Calculated properties

DFT-HSE06 predicts that the (11-20) surface of LaYCu2Si2 in P-3m1 (6.2 Å film) has a calculated band gap of 0.00 eV.